Calculated properties

When Sn4Se3Te (R-3m) is calculated with DFT (PBEsol), the E_form is -0.41 eV per atom.
We ran PET-OMat-S (machine-learned potential) on Ru2GaGe (Fm-3m) and found that its E_form is -0.26 eV per atom.
We ran WC on CaSb2O6 (C2/m, no. 12) (remark: doubtful: it includes the strain energy of another functional's geometry) and found that its E_form is -1.83 eV per atom.
Experiment gives LaS2 (phase not stated) a formation enthalpy of -156.7 kcal/mol (298 K). We ran r2SCAN meta-GGA on LaS2 (Immm, no. 71) and found that its E_form is -2.13 eV per atom.